formula & system & method & remark & energy of the highest filled state with respect to the polar Pca2_1 phase's, with the anions as the alignment reference [eV] & conduction-band-minimum shift from the polar Pca21 phase's value, anion-aligned [eV] \\
\hline
non-polar orthorhombic (Pbcn) Hf0.5Zr0.5O2 with Mg on 3.12% of the cation sites and Ta on 6.25% of the cation sites & stress-free, one quasi-random Zr15Hf14Ta2MgO64 cell & HSE06 on r²SCAN+rVV10 geometries & not checked against measurements & -0.31 & 0.20 \\
non-polar orthorhombic (Pbcn) ZrO2 with S on 3.12% of the anion sites & σ = 0, Zr$_{32}$O$_{62}$S$_{2}$ supercell & HSE06 on r²SCAN+rVV10 geometries & not checked against measurements & -1.04 & 0.17 \\
HfO$_{2}$ in the tetragonal P42/nmc phase with 6.25% magnesium and 6.25% tungsten substitution on the cation sublattice & unstressed, disorder represented by a single Hf$_{28}$Mg$_{2}$W$_{2}$O$_{64}$ quasirandom cell & HSE06 on r²SCAN+rVV10 geometries & not checked against measurements; the tetragonal cell is distorted, and is tetragonal only on average & -0.14 & 0.28 \\
t-Hf$_{0.5}$Zr$_{0.5}$O$_{2}$:Pr (P42/nmc) with 6.25% Pr on the cation sublattice and 1.56% charge-compensating V_O on the O sublattice & unstressed, disorder represented by a single Hf$_{15}$Zr$_{15}$Pr$_{2}$O$_{63}$ quasirandom cell & HSE06 on r²SCAN+rVV10 geometries & not checked against measurements; the tetragonal cell is distorted, and is tetragonal only on average; 4f levels left out & -0.08 & 0.63 \\
t-Hf$_{0.25}$Zr$_{0.75}$O$_{2}$:Sr (P42/nmc) with 3.12% Sr on the cation sublattice and 1.56% charge-compensating V_O on the O sublattice & unstressed, disorder represented by a single Zr$_{24}$Hf$_{7}$SrO$_{63}$ quasirandom cell & HSE06 on r²SCAN+rVV10 geometries & not checked against measurements & -0.04 & 0.52 \\
ZrO$_{2}$ in the tetragonal P42/nmc phase with 12.5% scandium and 6.25% tungsten substitution on the cation sublattice & unstressed, disorder represented by a single Zr$_{26}$Sc$_{4}$W$_{2}$O$_{64}$ quasirandom cell & HSE06 on r²SCAN+rVV10 geometries & not checked against measurements & -0.19 & 0.45 \\
(Sc, H)-codoped ZrO$_{2}$ in the antipolar Pbca structure (3.12% cation and 1.56% anion substitution, respectively) & unstressed, disorder represented by a single Zr$_{31}$ScO$_{63}$H quasirandom cell & HSE06 on r²SCAN+rVV10 geometries & not checked against measurements & -0.07 & -0.18 \\
t-Hf$_{0.5}$Zr$_{0.5}$O$_{2}$ (space group P42/nmc) co-doped with 3.12% Al and 3.12% Sc on cation sites plus 1.56% compensating V_O per O site & unstressed, disorder represented by a single Hf$_{15}$Zr$_{15}$AlScO$_{63}$ quasirandom cell & HSE06 on r²SCAN+rVV10 geometries & not checked against measurements & -0.08 & 0.33 \\
HfO$_{2}$ in the antipolar Pbca structure, dual-substituted on the cation sublattice with 3.12% Mg and 6.25% Nb & unstressed, disorder represented by a single Hf$_{29}$Nb$_{2}$MgO$_{64}$ quasirandom cell & HSE06 on r²SCAN+rVV10 geometries & not checked against measurements & -0.07 & -0.02 \\
Gd,Si-codoped m-HfO$_{2}$ (P21/c), 12.5% Gd and 6.25% Si per cation site, compensating V_O on 3.12% of O sites & unstressed, disorder represented by a single Hf$_{26}$Gd$_{4}$Si$_{2}$O$_{62}$ quasirandom cell & HSE06 on r²SCAN+rVV10 geometries & not checked against measurements; the polar phase is strongly distorted; 4f levels left out & 0.11 & -0.17 \\
orthorhombic antipolar ZrO$_{2}$ (space group No. 61, Pbca) containing holmium on 12.5% of its cation sites and charge-balancing oxygen vacancies on 3.12% of its O sites & unstressed, disorder represented by a single Zr$_{28}$Ho$_{4}$O$_{62}$ quasirandom cell & HSE06 on r²SCAN+rVV10 geometries & not checked against measurements; a more distorted form of the stress-free polar phase is lower; 4f levels left out & -0.07 & 0.20 \\
tetragonal (P42/nmc) Hf0.5Zr0.5O2 with Mg on 6.25% of the cation sites and Nb on 12.5% of the cation sites & stress-free, one quasi-random Hf13Zr13Nb4Mg2O64 cell & HSE06 on r²SCAN+rVV10 geometries & not checked against measurements; the tetragonal cell is distorted, and is tetragonal only on average & -0.24 & -0.07 \\
HfO$_{2}$:Si,Sn (6.25 and 6.25 cat%, respectively) in the monoclinic P21/c phase & unstressed, disorder represented by a single Hf$_{28}$Si$_{2}$Sn$_{2}$O$_{64}$ quasirandom cell & HSE06 on r²SCAN+rVV10 geometries & not checked against measurements; the polar phase is strongly distorted & 0.02 & -0.23 \\
HfO$_{2}$:Ba,Nb (3.12 and 6.25 cat%, respectively) in the monoclinic P21/c phase & unstressed, disorder represented by a single Hf$_{29}$Nb$_{2}$BaO$_{64}$ quasirandom cell & HSE06 on r²SCAN+rVV10 geometries & not checked against measurements & 0.05 & 0.04 \\
HfO$_{2}$:Ca,Ta (3.12 and 6.25 cat%, respectively) in the monoclinic P21/c phase & unstressed, disorder represented by a single Hf$_{29}$Ta$_{2}$CaO$_{64}$ quasirandom cell & HSE06 on r²SCAN+rVV10 geometries & not checked against measurements & 0.01 & -0.06 \\
t-Hf$_{0.75}$Zr$_{0.25}$O$_{2}$:Y (P42/nmc) with 12.5% Y on the cation sublattice and 3.12% charge-compensating V_O on the O sublattice & unstressed, disorder represented by a single Hf$_{21}$Zr$_{7}$Y$_{4}$O$_{62}$ quasirandom cell & HSE06 on r²SCAN+rVV10 geometries & not checked against measurements & -0.05 & 0.43 \\